Calculated properties

Calculations on cubic Au4PbRb (F-43m) with DFT (r2SCAN) yield a net magnetic moment of 0.0 μB/atom.
Calculations on orthorhombic CaFe2O4 (Pna2_1) with r2SCAN+U yield a net magnetic moment of 0.0 μB/atom.